With HSE06, we obtain for substitutional fluorine on the oxygen site (FO) in theta-Al2O3 (charge 0, spin 1/2, on the O site with 3 Al at a mean 1.79 Å, about Cs symmetry, nucleus: Al with 3 O at 1.75 to 1.81 Å and 1 F at 1.97 Å, with the most spin, mean of 2 alike) (remark: this charge is never the stable one; the isotropic part lacks core polarization) a principal ²⁷Al hyperfine value (smallest in size) of 498 MHz, a principal ²⁷Al hyperfine value (middle in size) of 498 MHz and a principal ²⁷Al hyperfine value (largest in size) of 580 MHz.

Calculations on substitutional carbon on the aluminum site (CAl) in wurtzite AlN [P63mc, no. 186] (charge +2, spin 1/2, about Cs symmetry, nucleus: Al with 4 N at 1.85 to 2.04 Å, 5.15 Å from the atom with the most spin, mean of 2 alike) with HSE06 (remark: the isotropic part lacks core polarization) yield a principal ²⁷Al hyperfine value (smallest in size) of -1.13 MHz, a principal ²⁷Al hyperfine value (middle in size) of -1.92 MHz and a principal ²⁷Al hyperfine value (largest in size) of -1.95 MHz.